{"formula": "NaNp2Cl8", "sg": "P-1", "xc": "HSE06", "computed direct gap Eg^dir [eV]": 0.44}
{"formula": "SrRhAsO₆", "sg": "No. 149", "xc": "HSE06", "computed direct gap Eg^dir [eV]": 1.48}